crystal	space group	case	theory	ruthenium isomer shift referenced to metallic ruthenium [mm/s]	e²qQ for Ru [mm/s]	ruthenium electric field gradient (Vzz) [×10²¹ V/m²]	quadrupole asymmetry parameter for ruthenium
Ti2NiRu	P4/mmm	99Ru Mössbauer spectrum	r²SCAN	0.08	0.06	0.84	0.00